{"compound": "La2IrAgIn", "space_group": "P21/m", "system": "193Ir Mössbauer spectrum", "method": "r²SCAN", "Ir isomer shift δ (vs. Ir metal) [mm/s]": 1.94}